{"formula": "GaAl5As5P", "sg": "Pm", "xc": "DFT (PBEsol)", "remark": "doubtful: it includes the strain energy of another functional's geometry", "excess enthalpy over a mechanical mixture of Pmm2 GaAl5As6 and Pmm2 GaAl5P6 [meV per atom]": 1.627}